First-principles data

According to rev-vdW-DF2, the reaction cyclo[C(CHO)CHCHCHCH]* + O* → cyclo[C(CO)CHCHCHCH]* + OH* on Rh(100) (remark: this method missed its lab check) has a ΔE‡ from the separately adsorbed reactants of 0.90 eV.
At the rev-vdW-DF2 level, cyclo[C(CH3)CCCHCH(O)]_ad + O_ad → cyclo[C(CH2)CCCHCH(O)]_ad + OH_ad on the (100) surface of Ir (remark: this method missed its lab check) shows a ΔE‡ from the separately adsorbed reactants of 1.01 eV.